Calculated properties

Compound  Space group  System  Functional  Result  experiment
Ag  Fm-3m  -  PBE  density 10.05 g/cm³; mean distance to the nearest neighbour 2.932 Å; lattice constant a 4.146 Å; mean distance from the Ag site to its 12 nearest neighbours 2.932 Å  density = 10.5 g/cm³ (cubic close-packed), a = 4.09 Å (fcc)
pyrite-type OsSe2  -  -  PBEsol  density 11.02 g/cm³; mean distance to the nearest neighbour 2.468 Å; lattice constant a 5.942 Å; mean distance from the Os site to its 6 nearest neighbours 2.468 Å  a = 5.93 Å (C2 (pyrite type))
TiWCP  R3m  -  PBEsol  density 9.146 g/cm³; mean distance to the nearest neighbour 2.215 Å; lattice constant a 3.136 Å; lattice constant c 17.57 Å; mean distance from the P site to its 6 nearest neighbours 2.567 Å  -
Hf2Ti5N7  C2/m  C2/m chemical order, 48% hetero-pairs  r2SCAN  density 8.080 g/cm³; mean distance to the nearest neighbour 2.121 Å; lattice constant a 9.708 Å; lattice constant b 4.339 Å; lattice constant c 6.847 Å; β of the conventional cell 98.24 °  -
Pd8Ge3Si5  Cm  -  PBEsol  density 8.354 g/cm³; mean distance to the nearest neighbour 2.447 Å; lattice constant a 12.24 Å; lattice constant b 6.993 Å; lattice constant c 5.620 Å; β of the conventional cell 90.02 °  -
Pb2ZrTiO6  P4/mmm  -  PBEsol  density 8.219 g/cm³; mean distance to the nearest neighbour 2.149 Å; lattice constant a 5.685 Å; lattice constant c 4.061 Å; mean distance from the Pb site to its 12 nearest neighbours 2.853 Å  -
InGa2AlAs4  Cm  -  PBE  density 4.803 g/cm³; mean distance to the nearest neighbour 2.507 Å; lattice constant a 15.36 Å; lattice constant b 4.130 Å; lattice constant c 7.147 Å; β of the conventional cell 117.6 °  -
K2AgCoF6  Fm-3m  -0.5% isotropic strain within the (001) plane  PBE  density 3.821 g/cm³  -